| crystal | symmetry | case | method | remark | result | experiment |
|---|---|---|---|---|---|---|
| arsenic triselenide | C2/m | point defect Ga_As (3-fold site), 1 in 12 | DFT-HSE06 | - | calculated largest energy gap near the Fermi level 1.172 eV; calculated gap between the highest occupied and lowest unoccupied levels 1.172 eV | undoped As2Se3 (amorphous): optical gap = 1.76 eV (298 K, Tauc gap) |
| orthorhombic calcium stannate | - | (100)-oriented surface, 5.7 Å film | DFT-HSE06 | - | mean nearest-neighbour (NN) spacing 2.047 Å; film thickness t from the outermost nuclear positions 4.801 Å; minimum atomic pair distance r_min 1.940 Å | - |
| NiAu3 | C2/m | Zn substituting for Ni, 1 in 8 | MACE-MPA-0 (machine-learned potential) | - | energy of substitution -0.91 eV | - |
| Mg2Ir3Sb | P-3m1 | - | r²SCAN+SOC | - | calculated bandgap energy 0.00 eV | - |
| gahnite (zinc aluminate) | - | point defect As_Zn, 1 in 4 | DFT-r2SCAN | - | energy of substitution 5.39 eV | - |
| N6TaTi2Zr3 | C2/m | (010)-oriented surface, 9.4 Å film | DFT-HSE06 | - | calculated bandgap energy 0.00 eV | - |
| AlCuGa4 | I4/mcm | - | PET-OMAD-S (machine-learned potential) | - | elastic stiffness coefficient c44 14.45 GPa; ν (Hill average) 0.353 | - |
| Al3In4Sb7 | Imm2 | point defect Cd_In (site 2 of 2), 1 in 8 | DFT-r2SCAN | - | cell length a 4.494 Å; lattice parameter b 31.67 Å; length of lattice vector c 6.386 Å; mean dopant-site bond length (CN = 4) 2.793 Å; relative variation of the volume per atom -0.299 % | - |
| Al4LaSc5 | P4/mmm | point defect Ba_La, 1 in 4 | vdW-DF3-opt1 | - | electronic density of states near the Fermi level (within about 0.4 eV) 0.724 states/eV per atom | - |
| Cd3HgZnS5 | R3m | (11-20) surface, 8.1 Å film | DFT-PBEsol | - | E_vac − E_VBM 5.91 eV | - |
| MoNb3W2 | P4mm | - | HSE12+SOC | - | electronic density of states near the Fermi level (within about 0.2 eV) 0.518 states/eV per atom | - |
| CuFe3Sc2 | P63/mmc | (10-10)-oriented surface, 12.5 Å film | DFT-r2SCAN | - | mean nearest-neighbour (NN) spacing 2.561 Å; film thickness t from the outermost nuclear positions 11.42 Å; minimum atomic pair distance r_min 2.343 Å | - |
| GdCuCd | P-62m | (10-10) surface, 6.4 Å film | DFT-r2SCAN | - | calculated bandgap energy 0.00 eV | - |
| MoSi2-type Al2Os | - | (101)-oriented surface, 8.9 Å film | DFT-HSE06 | - | work function φ 4.36 eV | - |
| SrZn3 | C2/m | point defect Li_Zn (site 3 of 3), 1 in 27 | DFT-HSE06 | - | energy of substitution 0.13 eV | - |
| Al2In3Ti3 | P-62m | - | PET-OMat-S (machine-learned potential) | - | elastic stiffness coefficient c44 72.33 GPa; ν (Hill average) 0.254; polycrystalline P-wave velocity 5.030 km/s; speed of sound (shear waves, polycrystal) 2.888 km/s; θD from the mean sound velocity 358.8 K | - |
| Cl6LiRbSn | P312 | - | WC | doubtful: it includes the strain energy of another functional's geometry | enthalpy of formation -1.46 eV/atom | - |
| Pt2ScZn3 | P6/mmm | neutral point defect Sc_Zn, 36-atom cell | HSE12s | - | electronic density of states near the Fermi level (within about 0.4 eV) 0.408 states/eV per atom | - |
| PdTe5 | P2/m | - | DFT (LDA) | - | electronic density of states near the Fermi level (within about 0.2 eV) 0.421 states/eV per atom | - |
| CoGaRhZn | F-43m | point defect In_Ga, 1 in 8 | DFT-HSE06 | - | energy of substitution 1.04 eV | - |
| BiCd4P2Rb | C2/m | - | vdW-DF-cx | - | calculated bandgap energy 0.00 eV | - |
| AlHfPt5 | P4/mmm | neutral point defect Al_i, 28-atom cell, from the pure elements | OFR2 | doubtful: it includes the strain energy of another functional's geometry | ΔEf -2.22 eV | - |
| HfPt6Cu | P4/mmm | neutral Hf vacancy, 32-atom cell, from the pure elements | DFT-r2SCAN | - | ΔEf 5.53 eV | - |
| Hf3S2SeTe3 | Cm | point defect Bi_Hf (next to 2 S, 1 Se and 3 Te), 1 in 9 | r²SCAN+D3(BJ) | - | electronic density of states near the Fermi level (within about 0.4 eV) 0.190 states/eV per atom | - |
| In3PtSn2Y3 | - | thin (10-10)-oriented layer, about 13 Å thick (on the ordered crystal's own axes), with Pb for the outermost Sn | DFT-PBEsol | - | work function φ 3.47 eV | - |
| Hf3In3Rh2 | P-62m | point defect Pt_Rh, 1 in 6 | GAM | - | energy of substitution -0.04 eV | - |
| AgCs2F5 | P4/mmm | point defect Ba_Cs, 25% Ba | DFT-r2SCAN | doubtful: the cells may be in different spin or electronic states, so their differences needn't come from the stated change | calculated largest energy gap near the Fermi level 3.494 eV; calculated gap between the highest occupied and lowest unoccupied levels 0.000 eV | - |
| ZnBi2F8 | C2/m | (010) surface, 7.3 Å film | WC | - | calculated bandgap energy 4.43 eV | - |
| N3NbTiW | P3m1 | neutral point defect Ti_W, 24-atom cell | DFT-r2SCAN | - | electronic density of states near the Fermi level (within about 0.4 eV) 0.318 states/eV per atom | - |
| stannite-type Cu2HgSiTe4 | - | point defect Se_Te, 1 in 16 | DFT-HSE06 | doubtful: it includes the strain energy of another functional's geometry | energy of substitution -0.26 eV | - |
| trichromium silicide | Pm-3n | - | revTPSS | - | calculated bandgap energy 0.00 eV | band gap = 0 eV (A15, metallic, no gap) |
| BrNb2Pt2S7 | P3m1 | middle pair | MS-PBEl | doubtful: it includes the strain energy of another functional's geometry | pair association energy (negative favors association) 1.311 eV | - |